Simulation summary

When the band of the bend of OH bonded to Si (mixed with the Si-O stretch of OH bonded to Si; one mode per cell) at the reacting site before the step O-H* + O-Hf(NEtMe)3* → (O)2Hf(NEtMe)2* + HNEtMe (earlier: Hf(NEtMe)4 binds at O-H and loses NEtMe as HNEtMe) on a-SiO2 surface at a coverage of 4.1 OH/nm² (cell area 1.5 nm²) is calculated with r2SCAN+rVV10 (remark: such values missed their lab check in r2SCAN+rVV10; one small patch, and a learned potential made the glass), the harmonic vibrational wavenumber ν̃ is 1057 cm^-1.